| crystal | symmetry | system | theory | median mean free path Λ of thermal energy carriers [nm] | median group velocity v_g of the heat carriers [km s⁻¹] | median τ of heat-carrying phonons [ps] |
|---|---|---|---|---|---|---|
| OsGa₃ | P4₂/mnm, No. 136 | temperature: 300 K | DFT-r2SCAN | 74 | 2.5 | 23 |
| BiZn₂O₂(PO₄) | Pnma, No. 62 | temperature: 300 K | DFT-r2SCAN | 22 | 2.4 | 9.5 |
| CoPtF₆ | P3̄1c, No. 163 | temperature: 600 K | r2SCAN+U | 12 | 2.2 | 5.2 |
| SrVMoO6 | P1 | at 300 K | r2SCAN+U | 19 | 3.1 | 5.6 |
| Zn₂GeTe₄ | I4̄2m, No. 121 | temperature: 300 K | r2SCAN+rVV10 | 83 | 1.7 | 47 |
| MnGaMoO₆ | P4₂nm, No. 102 | temperature: 600 K | r2SCAN+U | 26 | 4.2 | 4.7 |
| BaTa2O6 | Pbam | at 600 K | DFT-r2SCAN | 3.2 | 2.8 | 1.2 |
| half-Heusler CePtBi | - | temperature: 600 K | r2SCAN+rVV10 | 13 | 1.7 | 5.5 |
| Y₃O₂F₅ | Pnma, No. 62 | temperature: 300 K | DFT-r2SCAN | 14 | 2.8 | 4.9 |
| VO(AsO4) | P21/c | at 300 K | r2SCAN+rVV10 | 31 | 2.8 | 9.8 |
| SrSnV₂O₈ | C2/c, No. 15 | temperature: 300 K | DFT-r2SCAN | 13 | 2.5 | 3.9 |
| MgAl₂Te₃Se | P1, No. 1 | temperature: 300 K | r2SCAN+rVV10 | 88 | 2.0 | 43 |